Task: estimate the DFT-r2SCAN result for an O atom (bonded to 1 In and 2 Ga; 3.32 Å from the defect) at interstitial H (charge +1; as a hydroxyl; nearest metals Ga at 2.3 Å, In at 2.8 Å, In at 2.9 Å, In at 3.2 Å and In at 3.3 Å) in low-density a-InGaZnO4 (ρ = 5.53 g/cm³) (remark: not checked against measurements; a learned potential made the glass; without the cell's charged background, about 0.2 eV higher per unit of positive charge; with the core hole its sign may differ).
Answer: initial-state O 1s binding-energy shift (relative to its element's mean in the defect-free film) -0.11 eV and initial-state O 1s binding-energy shift (relative to the same atom without the defect) -0.11 eV